DFT results

Pd3Ir2NiSi3 (space group Pm) was studied in PBEsol, where its electronic density of states near the Fermi level (within about 0.2 eV) equals 0.508 states/eV per atom.
In3GaTeSe3 (space group P3m1) (-1.2% equibiaxial strain in (0001)) was studied in PET-OMat-S+D3(BJ) (machine-learned potential), where its energy relative to the unstrained structure equals 2.083 meV per atom and its average in-plane stress (tensile positive) equals -0.966 GPa.
HLuO2 (space group Pa-3) (on the lattice of HInO2) was studied in HSE06, where its calculated lowest direct bandgap equals 6.974 eV.
CeAsS (space group P4/nmm) was studied in PBE, where its mean atomic volume equals 21.9 Å^3/atom.
Within PBE, K4SnTe4 (space group P-43m) (remark: doubtful) is found to have a hole conductivity effective mass (directional harmonic mean) of 3.759 m_e.
Within PBEsol, Ni2AuAg (space group P2/m) is found to have a ⟨dNN⟩ (Ni site, 12-fold coordination) of 2.690 angstrom.
Within PBE, omega-phase titanium (pressure: 2 GPa) is found to have a lattice constant a of 4.553 angstrom, a lattice parameter c of 2.817 angstrom, a ρ of 4.714 g/cm³, a mean nearest-neighbour distance of 2.692 angstrom and a smallest separation between any titanium atom and another atom of 2.629 angstrom. As measured, Ti (α, hexagonal, P63/mmc) at ambient pressure has a density of 4.5 g/cm³. As measured, Ti (ω, P6/mmm) at ambient pressure has a = 4.63, c = 2.81 Å.
Within PBE, rutile MoO2 (space group P42/mnm) (at 5 GPa, started as Pnnm) is found to have a ρ of 6.228 g/cm³, a mean nearest-neighbour distance of 1.996 angstrom and a smallest separation between any molybdenum atom and another atom of 1.996 angstrom. Experimentally, MoO2 (monoclinic, P21/c) at ambient pressure has a density of 6.44 g/cm³.